First-principles data

Crystal	Space group	Method	Result
CaAl2SnO6	No. 155	SevenNet-0 (machine-learned potential)	enthalpy of formation -2.52 eV atom⁻¹
Cd3F2Br4	No. 139	DFT (PBE)	calculated direct gap E_g,dir 1.680 eV